Calculated properties

triclinic BrMoTe4 (P-1, No. 2), atomically thin sheet, 2 ML; HSE; calculated smallest direct gap 1.452 eV
PdNiSi2 (Pmn21); GGA-PBE; density of states within about 0.2 eV of the Fermi level 0.248 states/eV per atom
TiSnS2Se2 (P3m1); PBE0; calculated widest gap near the Fermi level 1.603 eV; calculated gap between filled and empty levels 1.603 eV
(110)-oriented orthorhombic CoNiSi2 surface (Pmc2_1, No. 26), 8.2 Å thick; r²SCAN (remark: doubtful: it includes the strain energy of another functional's geometry); surface energy 1.92 J/m2
CdHfO3 (C2/m); revPBE; calculated band gap 2.39 eV
orthorhombic HgMgSe4Zn2 (Pmm2, No. 25); LDA; mean electron effective mass 0.08 m_e
(001)-oriented NTi surface, 8.4 Å thick; GGA-PBEsol; mean distance to the nearest neighbour 2.036 Å; distance between the film's outermost nuclei 6.402 Å; shortest distance between two atoms 1.968 Å
orthorhombic CoNi3Si8 (Pmmm, No. 47), Sn(Si) (next to 1 Co and 3 Ni), 1-in-16 replacement; optB88-vdW (remark: doubtful: it includes the strain energy of another functional's geometry); substitution energy 1.16 eV
trigonal AgAu3In (P3m1, No. 156), neutral In(Au) (next to 3 Ag, 6 Au and 2 In), supercell size: 30 atoms, reference: pure elements; PET-OMAD-S (machine-learned potential); formation energy -0.07 eV
(100)-oriented matlockite-type BaFI surface, 11.5 Å thick; RPBE; ionization energy 5.04 eV
AgAlCu, slab model of the (100) surface, thickness t ≈ 8 Å; GGA-PBE; lattice constant a 3.156 Å; lattice constant b 8.908 Å; mean distance to the nearest neighbour 2.582 Å; height between the outermost atoms 6.422 Å
tetragonal SSeZn2 (P-4m2, No. 115), Cd(Zn) (next to 4 S), 1-in-16 replacement; GGA-PBE; substitution energy 0.38 eV
tetragonal CdIn4O8Zn (I-4m2, No. 119), N(O) (next to 3 In and 1 Zn), 1-in-16 replacement; GGA-PBEsol; substitution energy 4.68 eV
tetragonal Ge2Pd2Sr (I4/mmm, No. 139), Pt(Pd), 1-in-10 replacement; vdW-DF-cx; density of states within about 0.4 eV of the Fermi level 0.533 states/eV per atom
cubic C3GeSi4 (P-43m, No. 215), P(Ge), 1-in-4 replacement; r²SCAN; substitution energy -2.56 eV
monoclinic MoSe4Ta (Cm, No. 8), atomically thin sheet, 2 ML; PBE+D3(BJ); cleavage energy 0.64 J/m2